compound  space group  case  theory  remark  result
Mg5LaY2  I4/mmm, No. 139  -  PBEsol  -  average DOS within approximately ±0.2 eV of the Fermi level 0.837 states/eV per atom; isotropic shear modulus μ (Hill approximation) 24.70 GPa; VRH Young's modulus 61.69 GPa; C11 82.16 GPa; C12 5.36 GPa; C13 33.80 GPa
Ni3Cu2Ga (100) surface  Cmmm, No. 65  7.3 Å thick  HSEsol+SOC  -  average DOS within approximately ±0.2 eV of the Fermi level 0.363 states/eV per atom
Ba2Ir3O8  C2/m  (110) surface, 16.7 Å film  r2SCAN  -  average DOS within approximately ±0.2 eV of the Fermi level 0.489 states/eV per atom
Ti3Ir (110) surface  Fm-3m, No. 225  11.0 Å thick  r2SCAN  -  average DOS within approximately ±0.2 eV of the Fermi level 1.562 states/eV per atom
VNi3  P63/mmc  -  PBEsol  -  average DOS within approximately ±0.2 eV of the Fermi level 0.868 states/eV per atom; isotropic shear modulus μ (Hill approximation) 106.8 GPa; VRH Young's modulus 279.3 GPa; C11 422.1 GPa; C12 169.3 GPa; C13 139.4 GPa
MgSc2Ir (110) surface  P4/mmm, No. 123  8.8 Å thick  HSE03  -  average DOS within approximately ±0.2 eV of the Fermi level 0.644 states/eV per atom
Au2Cu  I4/mmm  -  TASK  -  average DOS within approximately ±0.2 eV of the Fermi level 0.242 states/eV per atom; mean Fermi speed 11.60 10⁵ m/s
YCu2Ga2 (100) surface  P4/nmm, No. 129  4.0 Å thick  LDA  -  average DOS within approximately ±0.2 eV of the Fermi level 0.707 states/eV per atom
FeAl (001) surface  Imma, No. 74  4.1 Å thick  r2SCAN  -  average DOS within approximately ±0.2 eV of the Fermi level 0.564 states/eV per atom; near-E_F spin polarization -39.25 %; largest local spin magnetic moment μ_spin 2.751 μ_B
Ca3Mg4Y2  -  (0001) film, about 10 Å thick (on the ordered crystal's own axes)  PBEsol  -  average DOS within approximately ±0.2 eV of the Fermi level 1.026 states/eV per atom
GeBiGaTe4  C2/m, No. 12  ultrathin sheet, number of layers: 1  rVV10  -  average DOS within approximately ±0.2 eV of the Fermi level 0.358 states/eV per atom
YPt2Al (10-10) surface  P63/mmc, No. 194  11.2 Å thick  vdW-DF-cx  -  average DOS within approximately ±0.2 eV of the Fermi level 0.528 states/eV per atom
Ni2AgSi (110) surface  P4/mmm, No. 123  5.8 Å thick  PBEsol  -  average DOS within approximately ±0.2 eV of the Fermi level 0.536 states/eV per atom
LaAg5Zn7 (100) surface  C2, No. 5  9.1 Å thick  HSE06  -  average DOS within approximately ±0.2 eV of the Fermi level 0.305 states/eV per atom
ScTi3In3 (0001) surface  P63/m, No. 176  4.7 Å thick  PBEsol  -  average DOS within approximately ±0.2 eV of the Fermi level 1.524 states/eV per atom
BaPd2Ag4  I4/mmm, No. 139  -  LDA  -  average DOS within approximately ±0.2 eV of the Fermi level 0.332 states/eV per atom
PdAu3  P63/mmc  -  r2SCAN  -  average DOS within approximately ±0.2 eV of the Fermi level 0.297 states/eV per atom
Y2IrSi2  C2/m  -  PBEsol  -  average DOS within approximately ±0.2 eV of the Fermi level 0.646 states/eV per atom; isotropic shear modulus μ (Hill approximation) 74.67 GPa; VRH Young's modulus 185.7 GPa; Poisson's ratio ν_H in the Hill approximation 0.243; polycrystalline longitudinal elastic wave velocity v_l 5.449 km s⁻¹; transverse wave speed c_T in a polycrystalline solid 3.174 km s⁻¹
Ti4RhAg  -  thin (110)-oriented layer, around 8 angstroms thick, outermost rhodium swapped out for gold  r2SCAN  -  average DOS within approximately ±0.2 eV of the Fermi level 0.699 states/eV per atom; near-E_F spin polarization 12.49 %; largest local spin magnetic moment μ_spin 1.134 μ_B
PdAl2 (110) surface  Fm-3m, No. 225  14.6 Å thick  PBEsol  -  average DOS within approximately ±0.2 eV of the Fermi level 0.406 states/eV per atom
MnNi2 (001) surface  I41/amd, No. 141  5.4 Å thick  PBEsol+SOC  -  average DOS within approximately ±0.2 eV of the Fermi level 1.308 states/eV per atom; largest local spin magnetic moment μ_spin 3.570 μ_B; maximum magnitude of the site-projected orbital moment 0.023 μ_B
MgLa2Y  I-4m2, No. 119  -  HSE06  -  average DOS within approximately ±0.2 eV of the Fermi level 1.155 states/eV per atom; mean Fermi speed 2.927 10⁵ m/s
SrMgAu (001) surface  Pnma, No. 62  17.8 Å thick  MS1  -  average DOS within approximately ±0.2 eV of the Fermi level 0.560 states/eV per atom
CrCo  Pmma, No. 51  -  PBEsol  -  average DOS within approximately ±0.2 eV of the Fermi level 1.059 states/eV per atom; mean Fermi speed 3.049 10⁵ m/s
La5YAg4 (110) surface  P4/mmm, No. 123  7.9 Å thick  PBEsol  -  average DOS within approximately ±0.2 eV of the Fermi level 1.361 states/eV per atom
CaPd2InGa (100) surface  P4/nmm, No. 129  4.3 Å thick  HSE06  -  average DOS within approximately ±0.2 eV of the Fermi level 0.415 states/eV per atom
Ge2Te3  R-3m  -  LDA  -  average DOS within approximately ±0.2 eV of the Fermi level 0.549 states/eV per atom
BaMnP  P4/nmm  (100) surface, 9.4 Å film  r2SCAN  -  average DOS within approximately ±0.2 eV of the Fermi level 0.512 states/eV per atom; near-E_F spin polarization -9.51 %; largest local spin magnetic moment μ_spin 2.847 μ_B
MgRh4Ge6  I-42m  (001) surface, 9.0 Å film  r2SCAN  -  average DOS within approximately ±0.2 eV of the Fermi level 0.413 states/eV per atom
Cu3Al5  C2/m, No. 12  -  PBEsol  -  average DOS within approximately ±0.2 eV of the Fermi level 0.328 states/eV per atom
NpPd2Si2  I4/mmm, No. 139  -  MS-B86bl  not the ground state  average DOS within approximately ±0.2 eV of the Fermi level 1.077 states/eV per atom; near-E_F spin polarization 35.65 %; largest local spin magnetic moment μ_spin 3.484 μ_B
TiCoNi2Al2  Cmmm  (010) surface, 18.6 Å film  HISS  -  average DOS within approximately ±0.2 eV of the Fermi level 0.264 states/eV per atom